DFT results

Formula & System & Theory & Remark & Vertical dissociation energy for removing a neutral titanium atom at fixed geometry [eV] \\
\hline
O/TiN(100) at a coverage of 8.4 atoms/nm² on the initially bare surface & recoil ejection of Ti from the surface, surface-normal outward recoil, Ti with 1 Ti-N / 4 Ti-O bonds to the surface, 0.25 Å below the topmost atom, lateral cell 0.71 nm², 0 K & r2SCAN & not checked against measurements; the free atom's calculated spin isn't the real one's & 18.31 \\